{"formula": "gas-phase reaction Si(CH3)2(N(CH3)2)2 + Si(NH2)4 → Si(CH3)2(N(CH3)2)(NHSi(NH2)3) + HN(CH3)2", "case": "second reactant: a molecular model of an amino group; surface modeled: silicon nitride", "xc": "transition-state theory with Eckart tunneling on PW6B95-D3(BJ)//ωB97X-D3(BJ)", "remark": "not checked against measurements", "decadic logarithm of the reaction rate constant in cm³ per molecule per second at 100 °C in the high-pressure limit": -35.5, "decadic logarithm of the reaction rate constant in cm³ per molecule per second at 200 °C in the high-pressure limit": -31.5, "decadic logarithm of the reaction rate constant in cm³ per molecule per second at 300 °C in the high-pressure limit": -28.8, "decadic logarithm of the reaction rate constant in cm³ per molecule per second at 400 °C in the high-pressure limit": -27.0}
{"formula": "gas-phase abstraction Ir(acac)(CO)2 + Cl → Ir(CH3C(O)CHC(CH2)O)(CO)2 + HCl", "case": "acac: acetylacetonate", "xc": "transition-state theory with Eckart tunneling on PBE0-D3(BJ)//ωB97X-D3(BJ)", "remark": "not checked against measurements; the pair may be trapped as a complex", "decadic logarithm of the reaction rate constant in cm³ per molecule per second at 100 °C in the high-pressure limit": -9.4, "decadic logarithm of the reaction rate constant in cm³ per molecule per second at 200 °C in the high-pressure limit": -9.4, "decadic logarithm of the reaction rate constant in cm³ per molecule per second at 300 °C in the high-pressure limit": -9.5, "decadic logarithm of the reaction rate constant in cm³ per molecule per second at 400 °C in the high-pressure limit": -9.7}